Computed values

Calculations on gaseous Sn(acac)2 (name: bis(acetylacetonato)tin) with binary-encounter-Bethe (BEB) theory on G0W0 levels//ωB97X-D3(BJ) (remark: not checked against measurements) yield a total electron-impact ionization cross section at 70 eV of 35.9 Å², a total electron-impact ionization cross section at 100 eV of 35.2 Å², a total electron-impact ionization cross section at 200 eV of 28.3 Å², a total electron-impact ionization cross section at 500 eV of 16.8 Å² and a total electron-impact ionization cross section at 1000 eV of 10.2 Å². With binary-encounter-Bethe (BEB) theory on G0W0 levels//ωB97X-D3(BJ), we obtain for gaseous GaH2(NiPr2) (name: (diisopropylamido)dihydridogallium) (remark: not checked against measurements) a total electron-impact ionization cross section at 70 eV of 23.9 Å², a total electron-impact ionization cross section at 100 eV of 23.3 Å², a total electron-impact ionization cross section at 200 eV of 18.6 Å², a total electron-impact ionization cross section at 500 eV of 11.1 Å² and a total electron-impact ionization cross section at 1000 eV of 6.81 Å². Calculations on gaseous HfCpMe3 (name: (cyclopentadienyl)trimethylhafnium) with binary-encounter-Bethe (BEB) theory on G0W0 levels//ωB97X-D3(BJ) (remark: not checked against measurements) yield a total electron-impact ionization cross section at 70 eV of 27.3 Å², a total electron-impact ionization cross section at 100 eV of 26.2 Å², a total electron-impact ionization cross section at 200 eV of 20.4 Å², a total electron-impact ionization cross section at 500 eV of 11.8 Å² and a total electron-impact ionization cross section at 1000 eV of 7.09 Å². With binary-encounter-Bethe (BEB) theory on G0W0 levels//ωB97X-D3(BJ), we obtain for gaseous SiH3(NHMe) (name: (methylamino)silane) (remark: not checked against measurements) a total electron-impact ionization cross section at 70 eV of 10.1 Å², a total electron-impact ionization cross section at 100 eV of 9.63 Å², a total electron-impact ionization cross section at 200 eV of 7.45 Å², a total electron-impact ionization cross section at 500 eV of 4.28 Å² and a total electron-impact ionization cross section at 1000 eV of 2.57 Å².